Simulation summary

Compound & Space group & System & Functional & Remark & Gallium-69 contact hyperfine constant [MHz] & Anisotropic part (A∥ − a_iso)/2 of the ⁶⁹Ga hyperfine interaction [MHz] \\
\hline
wurtzite GaN & P63mc & Li on Ga's site next to interstitial H, charge 0, spin 1/2, about Cs symmetry, nucleus: Ga with 4 N at 1.94 to 1.95 Å, 4.76 Å from the atom with the most spin, mean of 2 alike & r2SCAN on HSE06 geometries & the isotropic part lacks core polarization; in a test radical the isotropic part was over 25% off the all-electron value & -11.0 & 2.18 \\
monoclinic Ga₂O₃ & - & Li on the Ga site neighboring Si on the Ga site, charge 0, spin 1/2, on the Ga site with 4 O at a mean 1.84 Å and the Ga site with 4 O at a mean 1.84 Å, about C1 symmetry, nucleus: Ga with 4 O at 1.83 to 1.87 Å, 3.34 Å from the atom with the most spin & DD-PBE0 on HSE06 geometries & the isotropic part lacks core polarization & -14.0 & 0.48 \\
zinc blende AsGa & F4̄3m & As on the Ga site neighboring Te on the As site, charge 0, spin 1/2, about C3v symmetry, nucleus: Ga with 4 As at 2.45 to 2.46 Å, 8.11 Å from the atom with the most spin, mean of 6 alike & DD-PBE0 on HSE06 geometries & the isotropic part lacks core polarization & 63.8 & 1.02 \\